First-principles data

Calculations on interstitial Br (Brᵢ) diffusion in cuprite Cu₂O in Pn3̄m, No. 224 (+1 charge state) with r2SCAN (remark: The lowest form's or the saddle's largest moves, in the smaller cell and then in HSE06, add up to over 0.8 Å, so HSE06's value is less sure; At the lowest form the closed shell isn't the lowest electronic state; In r2SCAN, at the lowest form, the triplet lies only +0.01 eV from the closed shell before it relaxes, and no path was calculated in it) yield a migration barrier (in all three dimensions) of 0.26 eV. With r2SCAN, we obtain for interstitial He (Heᵢ) diffusion in rutile GeO₂ in P4₂/mnm, No. 136 (neutral) a migration barrier (along [0 0 1]) of 0.16 eV and a upper bound on the migration barrier (in all three dimensions) of 2.00 eV. With RPA+ on HSE06's orbitals, we obtain for Si-vacancy-assisted migration of Si-site O in diamond-cubic Si (-2 charge state) (remark: In HSE06 the form with 2 unpaired electrons is 0.09 eV lower, and its own barrier is 1.96 eV; HSE06's gap at that k-point is only 0.34 eV in one structure, and the RPA is unsure at small gaps; The program warned of gap_may_close; this method missed its lab check) a migration barrier (in all three dimensions) of 1.63 eV. With HSE06, we obtain for Ti migration by the interstitial mechanism in Y3Al5O12 in Ia-3d (garnet, charge +2, unpaired electrons: 2) a migration barrier (in all three dimensions) of 0.84 eV. Calculations on interstitial B (Bᵢ) diffusion in wurtzite BeO (+3 charge state) with r2SCAN (remark: r2SCAN's barrier changed by +0.32 eV from the smaller supercell to the larger, so it may not be converged in the cell's size; this method missed its lab check) yield a migration barrier (in all three dimensions) of 1.81 eV. With r2SCAN, we obtain for interstitial Mg (Mgᵢ) diffusion in zinc-blende ZnS in F4̄3m, No. 216 (+2 charge state) a migration barrier (in all three dimensions) of 0.91 eV. Calculations on Mg migration by the vacancy mechanism in Au in Fm-3m (fcc, on Au's site, paired with a vacancy of Au) with r2SCAN yield a migration barrier (in all three dimensions) of 0.50 eV, a top of the highest hop in which the guest moves of 0.50 eV, an activation energy of diffusion of 0.91 eV, a vacancy formation energy of 0.46 eV and a solute-vacancy binding energy (positive if they attract) of 0.05 eV. With RPA+ on HSE06's orbitals, we obtain for Ar migration by the interstitial mechanism in Si3N4 (β-phase, charge 0) (remark: this method missed its lab check) a migration barrier (along [0 0 1]) of 0.05 eV. Calculations on In-vacancy-assisted migration of In-site B in zinc-blende InP in F4̄3m, No. 216 (-3 charge state) with r2SCAN yield a migration barrier (in all three dimensions) of 2.71 eV and a top of the highest hop in which the guest moves of 2.71 eV. With r2SCAN on a learned potential's paths, we obtain for migration of the Y vacancy in orthorhombic perovskite YScO₃ (ion charge: 3, path: the easiest) a migration barrier of 3.27 eV. With r2SCAN, we obtain for Zn migration by the interstitial mechanism in Si2N2O (orthorhombic, charge +2) (remark: this method missed its lab check) a migration barrier (along [0 0 1]) of 0.64 eV. With CCSD(T) embedded in RPA+, we obtain for interstitial vanadium diffusion in α-quartz SiO₂ (+2 charge state, unpaired electrons: 3) (remark: this method missed its lab check) a migration barrier (along [0 0 1]) of 0.44 eV.